Calculated properties

CHGNet 0.3.0 (machine-learned potential) predicts that Sc<sub>2</sub>HfTiRu<sub>2</sub>Co<sub>2</sub> (P4mm) has an atomic volume of 15.7 A^3/atom. PBEsol gives D022 niobium trialuminide (I4/mmm) an atomic volume of 15.7 A^3/atom. PET-MAD-S 1.6 (machine-learned potential) predicts that Hf<sub>7</sub>AlN<sub>2</sub> (Fm-3m) has an atomic volume of 17.5 A^3/atom. r2SCAN predicts that MgCo2BiO6 (R3) (at 4 GPa) has an atomic volume of 9.9 A^3/atom.